crystal	symmetry	case	theory	remark	result	measured
ordered MoSe₀.₂₅Te₁.₇₅	P3m1	-	r2SCAN+rVV10	-	heat of formation -0.35 eV per atom	-
Au9In4	P-43m	+3% biaxial strain in the (001) plane, other dimensions held	r2SCAN+SOC	-	mean density of states in a window of roughly ±0.4 eV centred on E_F 0.250 states/eV per atom	-
BaTiRuO₆	P3̄1c	-	DFT (PBEsol)	-	mean density of states in a window of roughly ±0.4 eV centred on E_F 0.402 states/eV per atom; spin polarisation near the Fermi level 70.63 %; largest single-site spin moment (m_max) 1.284 μ_B; relative energy E_rel (reference: P312 ordering) -0.042 meV/atom	-
Cu₄O₃	I4₁/amd	-	hybrid DFT (HSE06)	doubtful	calculated band gap 1.82 eV	Cu4O3 (paramelaconite, I41/amd): optical gap 1.75 eV (298 K, approximate, sputtered film, direct allowed transition assumed, Tauc plot)
Ga₅Al₃N₄P₄	R3m	-	SevenNet-0 (machine-learned potential)	-	bulk elastic modulus 101 GPa	-
Ta₂Nb₂SiP₇	P1	-	PET-OMat-S (machine-learned potential)	-	wavenumber of the lowest-lying optical phonon at the Brillouin zone centre (negative if imaginary) 115.7 1/cm	-
Sc₆AsP₂Sb₃	C2/m	(010) plane strained biaxially by -1.5%	hybrid DFT (HSE06)	-	mean density of states in a window of roughly ±0.4 eV centred on E_F 0.142 states/eV per atom; E_strain 5.257 meV/atom; direction-averaged in-plane stress σ_ip (positive for tension) -2.591 GPa	-
Fe₂B	I4/mcm	(001) plane strained biaxially by +2.4%	DFT (PBEsol)	-	unit cell dimension a 5.107 Å; cell length c 4.100 Å; mass density 7.608 g/cc; average nearest-neighbor distance 2.127 Å; shortest B–neighbor distance in the first coordination shell 2.050 Å; longest B–X distance (X = first-shell neighbor) 2.165 Å	unstrained Fe2B (I4/mcm): a = 5.109, c = 4.249 Å; unstrained Fe2B (tetragonal, I4/mcm): density 7.34 g/cm³
Tl₃ClBr₂	P3̄m1	-	DFT (r2SCAN)	-	Voigt–Reuss–Hill shear modulus 6.54 GPa; modulus of elasticity (Hill average) 17.72 GPa; elastic stiffness constant C11 29.32 GPa; elastic stiffness constant C12 13.30 GPa; elastic stiffness constant C13 18.45 GPa	-
InAl₅P₃Sb₃	P3m1	-	r2SCAN-L	-	mean density of states in a window of roughly ±0.4 eV centred on E_F 0.054 states/eV per atom	-
Ag2CrO2	P-3m1	spins parallel	DFT (LDA)	-	mean density of states in a window of roughly ±0.4 eV centred on E_F 0.433 states/eV per atom; spin polarisation near the Fermi level 85.45 %; largest single-site spin moment (m_max) 2.146 μ_B	-
CoAu₂In₂	P3̄m1	-	LDA (VWN)	-	mean density of states in a window of roughly ±0.2 eV centred on E_F 1.262 states/eV per atom; spin polarisation near the Fermi level -75.62 %; largest single-site spin moment (m_max) 1.650 μ_B	-
Mo3ReS8	P-6m2	-	r2SCAN+D3(BJ)	-	volume 17.8 Å^3/atom	-
Rb2TaNbO6	Imm2	-	hybrid DFT (HSE06)	-	m_e* 0.56 mₑ	-
TiNb₆	I4/mmm	-	DFT (r2SCAN)	-	mean density of states in a window of roughly ±0.2 eV centred on E_F 1.600 states/eV per atom	-
MgGe₂	I4/mmm	-	DFT (r2SCAN)	-	mean density of states in a window of roughly ±0.2 eV centred on E_F 0.404 states/eV per atom; mean Fermi speed 11.70 10⁵ m/s; Voigt–Reuss–Hill shear modulus 11.36 GPa; modulus of elasticity (Hill average) 31.95 GPa; E − E(R3̄m) 210.5 meV/atom; ν_VRH 0.406	-
Mg2Ni2Al	Immm	-	DFT (r2SCAN)	-	mean density of states in a window of roughly ±0.2 eV centred on E_F 0.421 states/eV per atom	-
La₂AgAs₂O	C2/m	[001] axis strained uniaxially by +1.6%	hybrid DFT (HSE06)	-	calculated band gap 0.47 eV	-
Pd₂Cu₃Au₃	P2/m	-	DFT (r2SCAN)	-	volume 14.9 Å^3/atom	-
ordered Cd₀.₆Zn₀.₄Se	Imm2	-	DFT (PBEsol)	-	bulk elastic modulus 56 GPa	-
Zr₃GaN	Cmcm	[001] axis strained uniaxially by -2%	PET-OMAD-S (machine-learned potential)	-	volume 16.6 Å^3/atom	-
C₆H₄F₄Br₂Bi₂	P1̄	-	r2SCAN+D3(BJ)-ATM	doubtful	hole effective mass m_h* harmonically averaged over directions 1.852 mₑ	-
ZnNiO₂	Pmmm	-	DFT (PBEsol)	-	magnetization M 0.00 μB per atom	-
Sc₂ZnAl	P4/mmm	-	RPA@r2SCAN	-	heat of formation -0.42 eV per atom	-
Mo₂Ga₂C	P6₃/mmc	[0001] axis strained uniaxially by -1.6%	SevenNet-l3i5 (machine-learned potential)	-	volume 14.8 Å^3/atom	-
SrAg₄Zn	P6̄m2	(0001) plane strained biaxially by +2%	rMS-RPBEl	doubtful	mean density of states in a window of roughly ±0.2 eV centred on E_F 0.434 states/eV per atom	-
ordered Zr₀.₇₅Ti₀.₂₅Se₂	Cmmm	[010] axis strained uniaxially by +3%	SOGGA	-	volume 25.2 Å^3/atom	-
CoCu	Pm3̄m	at a pressure of 10 GPa	PET-OMat-S (machine-learned potential)	-	volume 10.7 Å^3/atom	-
WMo₃TiC₅	Amm2	-	MS-PBEl	-	mean density of states in a window of roughly ±0.2 eV centred on E_F 0.452 states/eV per atom	-
PbHgSe₂	Pmc2₁	-	MACE-MPA-0 (machine-learned potential)	without LO-TO splitting	ω_max(Γ) 160 1/cm	-
CoGeF₄	C2/c	at a pressure of 3 GPa	DFT (r2SCAN)	-	volume 12.4 Å^3/atom	-
Pd₂AuTe₆	P3̄1m	-	vdW-DF	-	calculated band gap 0.00 eV	-